Calculated properties

According to r2SCAN on r2SCAN+rVV10 geometries, the reaction Zn-O + H2O → Zn-OH + H-O of one molecule with one Zn-O bond in vitreous Zn2SiO4 (one representative bond of length 1.96 Å between the attacked Zn (bound to 4 O) and the departing O (bound to 1 Si and 2 Zn, at 113° and 121° to the bond)) (remark: barely checked against measurements; a learned potential made the glass; other bonds change too; probably about 0.2 eV too low, to judge by coupled cluster on molecules; the search is unsure in glasses with a metal) has an ETS (vs. free gas + empty glass) of 0.94 eV and a transition-state energy above the molecule's lowest state beside the bond of 1.09 eV.
According to HSE06-D3(BJ)//r2SCAN+rVV10, the etch step (*N)2SiF2 + HF(g) → (*N)SiF3 + *NH (HF breaking the Si-N back bond; once the site has reacted with 1 HF; the site also has a dative bond to *NH2) on β-Si3N4(0001) with 6.0 F and 6.0 NH per nm² (1.50 nm² cell) (remark: r2SCAN+rVV10 missed its lab check on barriers) has a saddle-point energy relative to the separated-reactant asymptote of 0.73 eV.
According to rev-vdW-DF2//r2SCAN+rVV10, the reaction O-H* + HfCp(NMe2)3 → O-Hf(C5H5)(NMe2)2* + HNMe2 (HfCp(NMe2)3 = (cyclopentadienyl)tris(dimethylamido)hafnium) at a full inhibitor layer of acetylacetone (enol) (bound by Hacac + OH* → C5H7O2* + H2O; 3.3 per nm²) on amorphous HfO2 film surface with an areal OH density of 6.7/nm² (1.19 nm² surface unit cell) (remark: not checked against measurements; a higher saddle may lie on the way; a surface atom is drawn up, over an unknown barrier; an unconfirmed saddle; one patch of a glass that a learned potential made) has a ΔE‡ relative to the separated reactants of 1.60 eV, an activation barrier relative to the adsorbed state of 2.21 eV and a ΔETS, inhibited minus uninhibited surface, each at its best site of 3.00 eV.
According to r2SCAN on r2SCAN+rVV10 geometries, the reaction Si-O + H2 → Si-H + H-O of one molecule with one Si-O bond in amorphous SiO2 with one OH group to six Si (modelled as Si36O75H6) (at one 1.63 Å bond picked for a low product, with the attacked Si bonded to 4 O, and the leaving O to 2 Si at an angle of 125° to the bond) (remark: barely checked against measurements; the glass is a bond-switching model; probably about 0.2 eV too low, to judge by coupled cluster on molecules) has an ETS (vs. free gas + empty glass) of 2.61 eV and a transition-state energy above the molecule's lowest state beside the bond of 2.32 eV.
According to r2SCAN+rVV10, the reaction O-H* + MoO2Cl2 → O-MoO2Cl* + HCl at a full inhibitor layer of pivalic acid (bound by tBuCOOH + OH* → C5H9O2* + H2O; 2.8 per nm²) on amorphous SiO2 film surface with an areal OH density of 4.1/nm² (1.45 nm² surface unit cell) (remark: not checked against measurements; one patch of a glass that a learned potential made; the slab has a lower form) has a ΔE‡ relative to the separated reactants of 0.05 eV, an activation barrier relative to the adsorbed state of 0.69 eV, a reaction energy from the separated reactants to the adsorbed products of -0.16 eV and an energy of the separated products relative to the separated reactants of -0.20 eV.
According to optB88-vdW//r2SCAN+rVV10, the reaction Ru(EtCp)2 → C14H17Ru* + H* (by C-H scission; Ru(EtCp)2 = bis(ethylcyclopentadienyl)ruthenium) on native oxide of molybdenum, modeled as amorphous MoO3 with 4.1 OH per nm² (1.46 nm² surface unit cell) (remark: r2SCAN+rVV10 missed its lab check on barriers; a lower path may exist; one patch of a glass that a learned potential made) has a ΔE‡ relative to the separated reactants of -0.12 eV.
At the HSE06-D3(BJ)//r2SCAN+rVV10 level, the reaction MoCl5 → MoCl4* + Cl* at a full inhibitor layer of dichlorodimethylsilane (bound by SiMe2Cl2 + H* → SiC2H6Cl* + HCl; 3.6 per nm²) on amorphous Al2O3 film surface with an areal OH density of 7.2/nm² (1.11 nm² surface unit cell) (remark: not checked against measurements; a surface atom is drawn up, over an unknown barrier; an inhibitor lifts off the surface, over an unknown barrier; includes a rearrangement of the surface; one patch of a glass that a learned potential made; other bonds change too; the slab has a lower form; the top may be a constrained point on the way into the layer) shows a ΔE‡ relative to the separated reactants of 3.12 eV and a ΔETS, inhibited minus uninhibited surface, each at its best site of 5.08 eV.
According to r2SCAN+rVV10, the reaction Si-N + HF → Si-F + H-N of one molecule with one Si-N bond in Si40O40N18C10H14 model of amorphous SiOCN with 11 at.% hydrogen (one 1.73 Å bond picked for low TS energy, with 3 O and 1 N on the attacked Si and 1 H and 2 Si on the leaving N, whose other bonds make 116° and 116° with the reacting bond) (remark: barely checked against measurements; the glass is a bond-switching model; probably about 0.2 eV too low, to judge by coupled cluster on molecules; the highest of 2 saddles) has an ETS (vs. free gas + empty glass) of -0.15 eV and a transition-state energy above the molecule's lowest state beside the bond of 0.68 eV.
At the r2SCAN+rVV10 level, the reaction Si-Si + H2 → Si-H + H-Si of one molecule with one Si-Si bond in hydrogenated amorphous silicon carbide (SiC:H) with 42% H (modelled as Si40C44H60) (at one 2.41 Å bond picked as typical, with the attacked Si bonded to 3 C and 1 Si, and the leaving Si to 3 C and 1 Si at angles of 100°, 104° and 118° to the bond) (remark: barely checked against measurements; the glass is a bond-switching model; other bonds change too; probably about 0.2 eV too low, to judge by coupled cluster on molecules; the highest of 4 saddles; the search may have missed a lower form) shows an ETS (vs. free gas + empty glass) of 3.97 eV.
According to optB88-vdW//r2SCAN+rVV10, the reaction [C6H17N2Si]* + RuCpEt(CO)2 → [C6H17N2Si]Ru(C5H5)Et(CO)* + CO (RuCpEt(CO)2 = dicarbonyl(cyclopentadienyl)(ethyl)ruthenium) at a full inhibitor layer of bis(dimethylamino)dimethylsilane (bound by SiMe2(NMe2)2 → SiC6H17N2* + ½ H2; 1.9 per nm²) on pristine Ru(0001) (1.57 nm² surface unit cell) (remark: not checked against measurements; an unconfirmed saddle) has a ΔE‡ relative to the separated reactants of 1.55 eV and an activation barrier relative to the adsorbed state of 2.32 eV.
At the r2SCAN+rVV10 level, the reaction Mo(NMe2)4 → Mo(NMe2)3* + NMe2* (Mo(NMe2)4 = tetrakis(dimethylamido)molybdenum) at a full inhibitor layer of butanethiol (bound by BuSH → C4H9* + S* + ½ H2; 2.7 per nm²) on pristine W(110) (1.48 nm² surface unit cell) (remark: not checked against measurements; an unconfirmed saddle; the inhibitors move aside, over an unknown barrier) shows a ΔE‡ relative to the separated reactants of 0.82 eV, an activation barrier relative to the adsorbed state of 1.79 eV and a ΔETS, inhibited minus uninhibited surface, each at its best site of 5.63 eV.
According to rev-vdW-DF2//r2SCAN+rVV10, the reaction [C6H5N]H* + SiH3(NiPr2) → [C6H5N]SiH3* + HNiPr2 (SiH3(NiPr2) = (diisopropylamino)silane) at a full inhibitor layer of aniline (bound by aniline → C6H6N* + ½ H2; 5.4 per nm²) on pristine Cu(111) (1.48 nm² surface unit cell) (remark: not checked against measurements; from a constrained structure, not a true saddle) has a ΔE‡ relative to the separated reactants of 6.04 eV and an activation barrier relative to the adsorbed state of 6.45 eV.
According to r2SCAN+rVV10, the reaction Ru(dmbd)(CO)3 → Ru(CO)3* + dmbd* (Ru(dmbd)(CO)3 = tricarbonyl(2,3-dimethylbutadiene)ruthenium) at a full inhibitor layer of acetylacetone (enol) (bound by Hacac → C5H7O2* + ½ H2; 3.4 per nm²) on pristine TiN(100) (1.78 nm² surface unit cell) (remark: not checked against measurements; from a constrained structure, not a true saddle) has a ΔE‡ relative to the separated reactants of 5.75 eV and a ΔETS, inhibited minus uninhibited surface, each at its best site of 6.81 eV.
At the r2SCAN+rVV10 level, the reaction O-H* + Ru(tmm)(CO)3 → O-Ru(CO)3(tmm·H)* (Ru(tmm)(CO)3 = tricarbonyl(trimethylenemethane)ruthenium) at a full inhibitor layer of (dimethylamino)trimethylsilane (bound by SiMe3(NMe2) + H* → SiC3H9* + C2H7N; 2.8 per nm²), less one molecule per cell, on native copper oxide modeled as Cu2O(100) with 5.6 bridging OH nm⁻² (1.43 nm² surface unit cell) (remark: not checked against measurements) shows a ΔE‡ relative to the separated reactants of 0.45 eV, an activation barrier relative to the adsorbed state of 1.22 eV, a ΔETS, inhibited minus uninhibited surface, each at its best site of 0.26 eV and a reaction energy from the separated reactants to the adsorbed products of -0.03 eV.
At the rev-vdW-DF2 on r2SCAN+rVV10 geometries level, the reaction Si-O + NH3 → Si-NH2 + H-O of one molecule with one Si-O bond in vitreous Si2N2O (single typical site: bond length 1.61 Å, Si under attack with 1 O and 3 N neighbors, departing O with 2 Si neighbors and a bond angle of 163°) (remark: barely checked against measurements; a learned potential made the glass; probably about 0.2 eV too low, to judge by coupled cluster on molecules; the highest of 2 saddles; a higher saddle may lie on the way) shows an ETS (vs. free gas + empty glass) of 2.85 eV.
At the r2SCAN+rVV10 level, the reaction Ru(tmm)(CO)3 → Ru(tmm)(CO)2* + CO* (Ru(tmm)(CO)3 = tricarbonyl(trimethylenemethane)ruthenium) on pristine Mo(110) (1.12 nm² surface unit cell) (remark: this method missed its lab check on barriers; a lower path may exist) shows a ΔE‡ relative to the separated reactants of -5.35 eV.
According to PBE0-D3(BJ) on r2SCAN+rVV10 geometries, the reaction In-O + H2O → In-OH + H-O of one molecule with one In-O bond in vitreous InGaZnO4 (single 2.12 Å bond chosen for low ETS, 6 O around the attacked In, 1 Zn and 2 In around the leaving O, whose other bonds make 116° and 138° with this one) (remark: barely checked against measurements; a learned potential made the glass; other bonds change too; probably about 0.2 eV too low, to judge by coupled cluster on molecules; the search is unsure in glasses with a metal; the attacked bond doesn't fully break) has an ETS (vs. free gas + empty glass) of -0.08 eV.
At the rev-vdW-DF2//r2SCAN+rVV10 level, the reaction [C4H9S]* + MoCl5 → Cl* + [C4H9S]MoCl4 at a full inhibitor layer of butanethiol (bound by BuSH + OH* → C4H9S* + H2O; 3.1 per nm²) on amorphous Ta2O5 film surface with an areal OH density of 4.7/nm² (1.27 nm² surface unit cell) (remark: not checked against measurements; a higher saddle may lie on the way; from a constrained structure, not a true saddle; one patch of a glass that a learned potential made; other bonds change too; the products lie above the transition state; the slab has a lower form) shows a ΔE‡ relative to the separated reactants of -1.06 eV.
According to optB88-vdW//r2SCAN+rVV10, the reaction Ru(tmm)(CO)3 → Ru(CO)3* + tmm* (Ru(tmm)(CO)3 = tricarbonyl(trimethylenemethane)ruthenium) at a full inhibitor layer of butanethiol (bound by BuSH → C4H9S* + H*; 5.1 per nm²), less one molecule per cell, on bare C54-TiSi2(001) (1.57 nm² cell) (remark: not checked against measurements; from a constrained structure, not a true saddle; the slab has a lower form) has a ΔE‡ relative to the separated reactants of 3.12 eV, an activation barrier relative to the adsorbed state of 3.72 eV and a ΔETS, inhibited minus uninhibited surface, each at its best site of 5.55 eV.